When GaAl5 (#164) is calculated with GGA-PBEsol, the density of states within about 0.2 eV of the Fermi level is 0.396 states/eV per atom.
We ran DFT-LDA on a (1 0 0)-oriented surface of Ni5Ga2Sb (#139) (5.6 Å film) and found that its density of states within about 0.2 eV of the Fermi level is 0.749 states/eV per atom.
We ran DFT-LDA on a (11-20)-oriented surface of TiMo2 (#164) (8.8 Å film) and found that its density of states within about 0.2 eV of the Fermi level is 1.105 states/eV per atom.
We ran r²SCAN on a (1 1 0)-oriented surface of Ba3Au (#63) (12.6 Å film) and found that its density of states within about 0.2 eV of the Fermi level is 1.243 states/eV per atom.
When Co4ZnAl5 (#123) is calculated with r²SCAN, the density of states within about 0.2 eV of the Fermi level is 0.463 states/eV per atom.
We ran DFT-LDA on a sheet of FeCoPI (Pmm2) (2 layers) and found that its density of states within about 0.2 eV of the Fermi level is 0.605 states/eV per atom.
We ran r²SCAN on a (0 0 1)-oriented surface of Sc4BBi2 (#139) (22.4 Å film) and found that its density of states within about 0.2 eV of the Fermi level is 0.722 states/eV per atom.
We ran BEEF-vdW on VMn2Al5 (I4/mmm) and found that its density of states within about 0.2 eV of the Fermi level is 0.433 states/eV per atom, its spin polarisation near the Fermi level is -40.46 % and its largest spin moment on one atom is 2.175 μB.